DFT results

r²SCAN with spin–orbit coupling gives positive charge carriers (holes) in ErPdP (space group Pnma) (remark: The undoped crystal's own electrons and holes change the coefficient by 10 μV/K or more up to 10¹⁹ per cm³ at 300 K, up to 10²⁰ at 600 K and up to 10²⁰ at 900 K, and the second set's often at heavier doping and lower temperature too. Those values, of which some even have their sign reversed, hang on the overlap, and on giving electrons and holes the same relaxation time. r2SCAN can close a real gap. In the DFT code and without spin-orbit coupling, HSE06 gives these bands no gap) a Seebeck coefficient (1e+18 cm⁻³ doping, 300 K) of -11 uV/K, a Seebeck coefficient (1e+19 cm⁻³ doping, 300 K) of 31 uV/K and a Seebeck coefficient (1e+20 cm⁻³ doping, 300 K) of 60 uV/K.
HSE06 with spin–orbit coupling gives free carriers (electrons) in Ba₂SrTi₂O₇ (space group I4/mmm) a Seebeck coefficient (1e+18 cm⁻³ doping, 300 K) of -509 uV/K, a Seebeck coefficient (1e+19 cm⁻³ doping, 300 K) of -312 uV/K, a Seebeck coefficient (1e+20 cm⁻³ doping, 300 K) of -131 uV/K and a Seebeck coefficient (1e+21 cm⁻³ doping, 300 K) of -26 uV/K.
r²SCAN with spin–orbit coupling predicts that free carriers (electrons) in Ga(IO₃)₃ (space group P6₃) has a Seebeck coefficient (1e+18 cm⁻³ doping, 300 K) of -634 uV/K, a Seebeck coefficient (1e+19 cm⁻³ doping, 300 K) of -436 uV/K, a Seebeck coefficient (1e+20 cm⁻³ doping, 300 K) of -243 uV/K and a Seebeck coefficient (1e+21 cm⁻³ doping, 300 K) of -52 uV/K.
HSE06 with spin–orbit coupling predicts that electrons in Ba5SrO6 (space group C2/m) has a Seebeck coefficient (1e+18 cm⁻³ doping, 300 K) of -514 uV/K, a Seebeck coefficient (1e+19 cm⁻³ doping, 300 K) of -318 uV/K, a Seebeck coefficient (1e+20 cm⁻³ doping, 300 K) of -139 uV/K and a Seebeck coefficient (1e+21 cm⁻³ doping, 300 K) of -33 uV/K.
HSE06 with spin–orbit coupling predicts that holes in A-type Y2O3 (space group P-3m1) has a Seebeck coefficient (1e+18 cm⁻³ doping, 300 K) of 511 uV/K, a Seebeck coefficient (1e+19 cm⁻³ doping, 300 K) of 317 uV/K, a Seebeck coefficient (1e+20 cm⁻³ doping, 300 K) of 152 uV/K and a Seebeck coefficient (1e+21 cm⁻³ doping, 300 K) of 92 uV/K.
HSE06 with spin–orbit coupling predicts that positive charge carriers (holes) in α-BaSn(PO₄)₂ has a Seebeck coefficient (1e+18 cm⁻³ doping, 300 K) of 660 uV/K, a Seebeck coefficient (1e+19 cm⁻³ doping, 300 K) of 463 uV/K, a Seebeck coefficient (1e+20 cm⁻³ doping, 300 K) of 271 uV/K and a Seebeck coefficient (1e+21 cm⁻³ doping, 300 K) of 107 uV/K.
r²SCAN with spin–orbit coupling gives positive charge carriers (holes) in SrCa₃Ge₂ (space group Pmc2₁) (remark: The undoped crystal's own electrons and holes change the coefficient by 10 μV/K or more up to 10¹⁸ per cm³ at 600 K and up to 10¹⁹ at 900 K, and the second set's often at heavier doping and lower temperature too. Those values, of which some even have their sign reversed, hang on the gap, and on giving electrons and holes the same relaxation time. r2SCAN usually makes a gap too narrow. HSE06 gives these bands a gap of 0.81 eV) a Seebeck coefficient (1e+18 cm⁻³ doping, 300 K) of 502 uV/K, a Seebeck coefficient (1e+19 cm⁻³ doping, 300 K) of 306 uV/K, a Seebeck coefficient (1e+20 cm⁻³ doping, 300 K) of 134 uV/K and a Seebeck coefficient (1e+21 cm⁻³ doping, 300 K) of 48 uV/K.
r²SCAN with spin–orbit coupling gives holes in Cu2InAlSe4 (space group I-42m) (remark: The undoped crystal's own electrons and holes change the coefficient by 10 μV/K or more up to 10¹⁹ per cm³ at 600 K and up to 10¹⁹ at 900 K, and the second set's often at heavier doping and lower temperature too. Those values, of which some even have their sign reversed, hang on the gap, and on giving electrons and holes the same relaxation time. r2SCAN usually makes a gap too narrow. HSE06 gives these bands a gap of 1.14 eV) a Seebeck coefficient (1e+18 cm⁻³ doping, 300 K) of 544 uV/K, a Seebeck coefficient (1e+19 cm⁻³ doping, 300 K) of 351 uV/K, a Seebeck coefficient (1e+20 cm⁻³ doping, 300 K) of 180 uV/K and a Seebeck coefficient (1e+21 cm⁻³ doping, 300 K) of 74 uV/K.
HSE06 with spin–orbit coupling gives holes in NaCu2NbS4 (space group Ama2) a Seebeck coefficient (1e+18 cm⁻³ doping, 300 K) of 658 uV/K, a Seebeck coefficient (1e+19 cm⁻³ doping, 300 K) of 460 uV/K, a Seebeck coefficient (1e+20 cm⁻³ doping, 300 K) of 271 uV/K and a Seebeck coefficient (1e+21 cm⁻³ doping, 300 K) of 117 uV/K.
HSE06 with spin–orbit coupling predicts that free carriers (electrons) in BaAg₂Se₂ (space group P3̄m1) has a Seebeck coefficient (1e+18 cm⁻³ doping, 300 K) of -264 uV/K, a Seebeck coefficient (1e+19 cm⁻³ doping, 300 K) of -100 uV/K and a Seebeck coefficient (1e+20 cm⁻³ doping, 300 K) of -27 uV/K.
r²SCAN with spin–orbit coupling gives positive charge carriers (holes) in ScIn₃S₆ (space group R3) a Seebeck coefficient (1e+18 cm⁻³ doping, 300 K) of 646 uV/K, a Seebeck coefficient (1e+19 cm⁻³ doping, 300 K) of 449 uV/K, a Seebeck coefficient (1e+20 cm⁻³ doping, 300 K) of 258 uV/K and a Seebeck coefficient (1e+21 cm⁻³ doping, 300 K) of 107 uV/K.
r²SCAN with spin–orbit coupling predicts that positive charge carriers (holes) in AsSe₂ (space group C2) has a Seebeck coefficient (1e+18 cm⁻³ doping, 300 K) of 527 uV/K, a Seebeck coefficient (1e+19 cm⁻³ doping, 300 K) of 331 uV/K, a Seebeck coefficient (1e+20 cm⁻³ doping, 300 K) of 147 uV/K and a Seebeck coefficient (1e+21 cm⁻³ doping, 300 K) of 45 uV/K.
r²SCAN with spin–orbit coupling gives electrons in Sr2Zn2O2TeS (space group P3m1) (remark: The undoped crystal's own electrons and holes change the coefficient by 10 μV/K or more up to 10¹⁸ per cm³ at 900 K, and the second set's often at heavier doping and lower temperature too. Those values hang on the gap, and on giving electrons and holes the same relaxation time. r2SCAN usually makes a gap too narrow. HSE06 gives these bands a gap of 1.30 eV) a Seebeck coefficient (1e+18 cm⁻³ doping, 300 K) of -348 uV/K, a Seebeck coefficient (1e+19 cm⁻³ doping, 300 K) of -166 uV/K and a Seebeck coefficient (1e+20 cm⁻³ doping, 300 K) of -52 uV/K.
HSE06 with spin–orbit coupling gives free carriers (electrons) in LaScO₂S (space group P4mm) a Seebeck coefficient (1e+18 cm⁻³ doping, 300 K) of -524 uV/K, a Seebeck coefficient (1e+19 cm⁻³ doping, 300 K) of -328 uV/K, a Seebeck coefficient (1e+20 cm⁻³ doping, 300 K) of -148 uV/K and a Seebeck coefficient (1e+21 cm⁻³ doping, 300 K) of -60 uV/K.
HSE06 with spin–orbit coupling gives free carriers (electrons) in TiS₃ (space group Cmcm) a Seebeck coefficient (1e+18 cm⁻³ doping, 300 K) of -504 uV/K, a Seebeck coefficient (1e+19 cm⁻³ doping, 300 K) of -309 uV/K, a Seebeck coefficient (1e+20 cm⁻³ doping, 300 K) of -134 uV/K and a Seebeck coefficient (1e+21 cm⁻³ doping, 300 K) of -37 uV/K.
r²SCAN with spin–orbit coupling gives free carriers (electrons) in In₂P₂O₇ (space group P2₁/c) a Seebeck coefficient (1e+18 cm⁻³ doping, 300 K) of -558 uV/K, a Seebeck coefficient (1e+19 cm⁻³ doping, 300 K) of -361 uV/K, a Seebeck coefficient (1e+20 cm⁻³ doping, 300 K) of -175 uV/K and a Seebeck coefficient (1e+21 cm⁻³ doping, 300 K) of -54 uV/K.